{"compound": "caesium hexafluoromanganate(IV)", "space_group": "No. 164", "method": "vdW-DF-cx", "largest local spin magnetic moment μ_spin [Bohr magnetons]": 2.618}
{"compound": "BaFeNO5", "space_group": "No. 8", "method": "PBE+U", "largest local spin magnetic moment μ_spin [Bohr magnetons]": 4.250}
{"compound": "Br6CdCrK", "space_group": "No. 149", "system": "-0.5% (0001) biaxial strain", "method": "LDA", "largest local spin magnetic moment μ_spin [Bohr magnetons]": 2.740}
{"compound": "AmOCl", "space_group": "P4/nmm", "system": "+1.5% uniaxial strain along [110]", "method": "HSE06", "largest local spin magnetic moment μ_spin [Bohr magnetons]": 5.433}